Calculated properties

Ba2CuO4 in I4/mmm, No. 139 by DFT-LDA -> D(E) averaged from about 0.2 eV below to about 0.2 eV above E_F 0.521 states/eV per atom
SrAgZn2Al in Imm2 by r2SCAN meta-GGA -> lattice parameter a 4.355 angstrom, lattice constant b 4.359 angstrom, lattice constant c 11.12 angstrom, ρ 5.559 g/cm3, nearest-neighbor distance averaged over all atoms 2.741 angstrom
InAl2NP2 in I-4m2, No. 119 by WC -> theoretical min. direct gap 0.313 eV
NbIr2 in Cmcm by DFT (PBEsol) -> D(E) averaged from about 0.2 eV below to about 0.2 eV above E_F 0.768 states/eV per atom, modulus of rigidity (Hill average) 156.2 GPa, isotropic Young's modulus in the Voigt–Reuss–Hill (VRH) scheme 399.7 GPa, direction-averaged Drude plasma frequency 4.254 eV, mean ρ_0 × λ over crystal directions 10.77 10⁻¹⁶ Ω m², VRH Poisson's ratio 0.279